aluminum arsenide, interstitial H, charge -1, C2v symmetry, local vibrational mode: the 2nd highest of 4 | r²SCAN (remark: the cell may be too small) | share of the mode's kinetic energy (on the defect's H) 0.98 | angle of the motion from a ⟨100⟩ direction (for the defect's H) 2 degrees